Simulation summary

The B interstitial in rock salt PbSe [Fm-3m, no. 225] was studied in r2SCAN+rVV10, where its B–Se nearest-neighbour bond length for charge +3 equals 2.12 Å and its B–Se nearest-neighbour bond length for charge +1 equals 2.06 Å.

Within r2SCAN+rVV10, a B-for-Se substitution in alpha-Bi2Se3 (Wyckoff 3a site, 6-fold coordinated by Bi, mean neighbour distance 3.07 Å) (remark: this charge state isn't settled) is found to have a B–Se nearest-neighbour bond length for charge +5 of 2.09 Å, a B displacement from the ideal lattice site, charge state +5 of 4.28 Å, a B–Se nearest-neighbour bond length for charge +3 of 2.08 Å, a B displacement from the ideal lattice site, charge state +3 of 4.23 Å, a B–Bi nearest-neighbour bond length for charge -3 of 2.65 Å and a B displacement from the ideal lattice site, charge state -3 of 0.00 Å.